Computed values

WSe$_2$ in the monolayer limit, one impact of a neutral 25 eV H atom, impacting along the normal, in-plane distances 0.51 Å from the uppermost Se and 1.48 Å from W 1.7 Å below the top, at 0 K
functional: r2SCAN molecular dynamics
remark: the pseudopotentials make the closest collision's repulsion too low; one trajectory, not a mean
kinetic energy of the atoms that stay (at the run's end, after 80 fs): 0.89 eV
gain in potential energy (at the run's end, after 80 fs): 0.72 eV
energy carried off by the damping that stands for the surrounding solid (at the run's end, after 80 fs): 0.00 eV

Cl-terminated Si(100)-(2×1) with 6.8 Cl per nm² replaced by F, one impact of a neutral 25 eV Ar atom, 0° incidence, line of flight 1.31 Å from Si located 2.5 Å under the top and 0.63 Å from Si located 3.8 Å under the top, surface temperature 0 K
functional: r2SCAN molecular dynamics
remark: one trajectory, not a mean
kinetic energy of the atoms that stay (at the run's end, after 565 fs): 4.23 eV
gain in potential energy (at the run's end, after 565 fs): 11.60 eV
energy carried off by the damping that stands for the surrounding solid (at the run's end, after 565 fs): 9.23 eV

bare Ru(0001) slab, one impact of a neutral 50 eV Ar atom, at normal incidence, lateral offsets 0.77 Å from Ru at the top and 1.30 Å from Ru 2.0 Å down from the top, surface at 0 K
functional: r2SCAN molecular dynamics
remark: one trajectory, not a mean
kinetic energy of the atoms that stay (at the run's end, after 583 fs): 5.19 eV
gain in potential energy (at the run's end, after 583 fs): 10.77 eV
energy carried off by the damping that stands for the surrounding solid (at the run's end, after 583 fs): 17.00 eV

fluorinated monoclinic HfO$_2$ ($\bar{1}$11) with 18.3 fluorine atoms per square nanometre, after 4.6 replacements per square nanometre of an O atom by 2 fluorine atoms, one impact of a neutral 50 eV Ar atom, at normal incidence onto a 0 K slab, aimed 0.1 Å from the highest Hf, flight line 1.35 Å from F (height 1.2 Å above the top) and 1.67 Å from F (height 1.0 Å above the top)
functional: r2SCAN molecular dynamics
remark: one trajectory, not a mean
kinetic energy of the atoms that stay (at the run's end, after 324 fs): 10.68 eV
gain in potential energy (at the run's end, after 324 fs): 15.08 eV
energy carried off by the damping that stands for the surrounding solid (at the run's end, after 324 fs): 7.49 eV